Calculations on Ge2SiSn (Amm2, No. 38) with PBEsol yield a volume of 24.7 Å³ per atom. With HSE06, we obtain for gadolinium platinum germanide (GdPt3Ge) (P4mm, No. 99) (lattice fixed to that of ScPt3Ge) a computed E_g of 0.00 eV. With PBEsol, we obtain for titanium molybdenum germanide (Ti2MoGe2) (P4/mbm, No. 127) (remark: doubtful) a C11 of 278.9 GPa and a C12 of 186.7 GPa. With PET-OMat-S (machine-learned potential), we obtain for manganese molybdenum phosphide (MnMoP2) (P6_3/mmc, No. 194) a C44 of 170.4 GPa, a ν_H of 0.235, an aggregate compressional wave velocity V_P of 6.904 km s⁻¹, a transverse acoustic velocity v_T in polycrystalline form of 4.065 km s⁻¹ and a Debye temperature from elastic wave velocities of 562.6 K. Calculations on zirconium titanium vanadium sulfide (Zr2TiVS8) (P-3m1, No. 164) (P = 4 GPa) with SCAN yield a maximum local spin moment of 1.238 μB. With PBEsol, we obtain for intermetallic MgIn2 (I4/mmm, No. 139) a bulk modulus B of 45 GPa. With SCAN, we obtain for gold copper antimonide (Au2CuSb) (P4/mmm, No. 123) (remark: doubtful: it includes the strain energy of another functional's geometry) an E_form of 0.08 eV atom⁻¹. With PBEsol, we obtain for intermetallic MgIr2Sn2 (P4/nmm, No. 129) a structural energy difference relative to the P-3m1 form of 198.5 meV per atom.